Calculated properties

CuBS2 (space group I-42d) / PBEsol / volume 13.8 Å^3/atom
BaScSiF (space group P4/nmm), +1.5% biaxial strain in the (100) plane, other dimensions held / PBEsol / min. optical phonon freq. at Γ (imag. as negative) 56.80 1/cm
Ag2 Pd1 Y3 (space group P-3m1, trigonal) / PBEsol / bulk modulus 83 GPa
Mg2Pd2Al (space group Immm), +1.5% uniaxial strain along [001] / HSEsol / min. optical phonon freq. at Γ (imag. as negative) 80.41 1/cm